r²SCAN+rVV10 gives anatase TiO2 with 1 La for Ti and 1 interstitial Li in 16 formula units (lowest arrangement found, stress-free, space group P1) (remark: not checked against measurements) a min(a, b, c) of 3.801 Å, a median cell edge length of 3.826 Å, a lattice constant along the longest crystallographic axis of 9.889 Å, a formula-unit volume of 35.95 Å^3 and a Δr_max from ideal atomic positions of 0.70 Å.
r²SCAN+rVV10 gives brookite TiO2 with 2 In for Ti and 1 O vacancy in 16 formula units (lowest arrangement found, stress-free, space group P1) (remark: not checked against measurements; the brookite cell's phonons weren't tested) a min(a, b, c) of 5.191 Å, a median cell edge length of 5.501 Å, a lattice constant along the longest crystallographic axis of 9.296 Å, a formula-unit volume of 33.18 Å^3 and a Δr_max from ideal atomic positions of 0.47 Å.
r²SCAN+rVV10 predicts that Sb/Li co-substituted anatase TiO2 with 3 Sb and 1 Li on the Ti sublattice per 16 f.u. (stress-free C2 structure, lowest-energy arrangement identified) (remark: not checked against measurements) has a min(a, b, c) of 3.808 Å, a median cell edge length of 3.808 Å, a lattice constant along the longest crystallographic axis of 9.637 Å, a formula-unit volume of 34.94 Å^3 and a Δr_max from ideal atomic positions of 0.20 Å.